r²SCAN on HSE06 geometries gives Sb_Si in low quartz (silicon dioxide) (charge 0, spin 1/2, about C1 symmetry, nucleus: O with 1 Si at 1.62 Å and 1 Sb at 1.97 Å, 1.97 Å from the atom with the most spin) (remark: in a test radical the isotropic part was over 25% off the all-electron value) an a_iso(¹⁷O) of -109 MHz and a ¹⁷O dipolar hyperfine coupling T (A∥ = a_iso + 2T) of -41.0 MHz. PBEsol on HSE06 geometries predicts that B_i in monoclinic hafnium dioxide (#14) (charge +2, spin 1/2, about C1 symmetry, nucleus: O with 1 B at 1.44 Å and 3 Hf at 2.15 to 2.26 Å, 1.44 Å from the atom with the most spin) (remark: this charge is never the stable one) has an a_iso(¹⁷O) of -26.9 MHz, a ¹⁷O dipolar hyperfine coupling T (A∥ = a_iso + 2T) of -10.0 MHz, a ¹⁷O quadrupolar coupling constant C_Q of -2.72 MHz and a Voronoi spin population of the atom of 0.065 electrons.